Simulation summary

the reaction Mo((CH3)3CN)2(N(CH3)2)2* → Mo((CH3)3CN)2(CH3NCH2)(N(CH3)2)* + H* on Mo(110) precovered with 24.0 B per nm² (cell cross-section 1.75 nm^2) was studied in r2SCAN+rVV10//rev-vdW-DF2 (remark: the same calculation in rev-vdW-DF2 missed its lab check on clean surfaces' barriers; the barrier may be too high, as the path starts above the reactants' lowest state; the search may have missed a lower arrangement of the layer), where its activation barrier relative to the adsorbed reactant equals 1.78 eV, its reverse reaction barrier with respect to separately adsorbed products equals 2.06 eV and its apparent activation energy relative to the gas-phase reactant equals -2.32 eV. the removal of one oxygen atom from an isolated GeOBr2 molecule to leave GeBr2 was studied in ωB97M-V//ωB97X-D3(BJ) (remark: not checked against measurements), where its bond cleavage energy at 0 K equals 3.24 eV. the polar dissociation of an isolated SnCl2Br molecule to SnCl2⁺ and Br⁻ by electron impact was studied in CCSD(T)//ωB97X-D3(BJ) (remark: not checked against measurements), where its E_th (thermochemical, 0 K) equals 8.00 eV. loss of one I atom from adsorbed SiFI3 to the surface, forming SiFI2* and I*, on Si-terminated MoSi2(112) in the tetragonal phase was studied in harmonic transition-state theory on r2SCAN+rVV10//rev-vdW-DF2 (remark: the same calculation in rev-vdW-DF2 missed its lab check on barriers), where its base-10 logarithm of the per-site reverse rate constant in s⁻¹ at 300 °C and unit coverages equals 6.7 and its log10 of the reaction probability per gas-surface collision at 300 °C equals 0.0. Within PBEsol on rescaled r2SCAN geometries, a freestanding NW (wire axis ∥ [100], D = 1.68 nm) of copper (space group #225) (69 atoms/cell) (remark: this method missed its lab check on elements' work functions) is found to have an electron work function of 4.41 eV. Within RPBE//rev-vdW-DF2, CCCC adsorbate on CoSi2(111), Si-terminated (remark: the same calculation in rev-vdW-DF2 missed its lab check; the surface itself rearranges) is found to have a formation energy w.r.t. CH4(g) + H2(g) of 9.02 eV. Within LAK on r2SCAN geometries, a Ga atom (neighbours O at 1.83, 1.93, 1.95 and 2.01 Å; H at 1.81 Å; nearest metal Zn at 2.89 Å; 1.81 Å from the defect) at an O vacancy holding two H (charge +2; as one H on metal and a hydroxyl; the missing O was bonded to 2 In and 1 Ga; nearest metals Ga at 1.9 Å, In at 2.1 Å, In at 2.2 Å, Ga at 3.2 Å and Ga at 3.2 Å) in non-crystalline In–Ga–Zn oxide with [In]:[Ga]:[Zn] = 1:3:2 (remark: such values missed their lab check; a learned potential made the glass) is found to have a nuclear quadrupole coupling constant C_Q of ⁷¹Ga of 7.3 MHz and an EFG asymmetry parameter η of 0.69. Within CCSD(T)//ωB97X-D3(BJ), the fragmentation of gaseous IrF3(OH) into IrF3 and OH⁻ upon electron capture (remark: not checked against measurements) is found to have an E_th (thermochemical, 0 K) of 1.44 eV.